(001) rock-salt cadmium monoxide surface, 7.1 Å thick
functional: SOGGA
surface energy per unit area: 0.70 J/m^2
lab value: CdO (Fm-3m): mean surface energy 0.5 J/m² (rough surface enthalpy from heat of dissolution of powder, heat of solution calorimetry)

Mn2Te3 (P63/mcm), (10-11) surface, 4.0 Å film
functional: LDA
remark: doubtful: it includes the strain energy of another functional's geometry
surface energy per unit area: 0.64 J/m^2

(311) L12 NbIr3 surface, 5.9 Å thick
functional: BLYP
remark: doubtful: it includes the strain energy of another functional's geometry
surface energy per unit area: 2.63 J/m^2

(100) CuCd2InS4 surface (I-42m), 11.3 Å thick
functional: PBEsol+D3
remark: doubtful: it includes the strain energy of another functional's geometry
surface energy per unit area: 1.23 J/m^2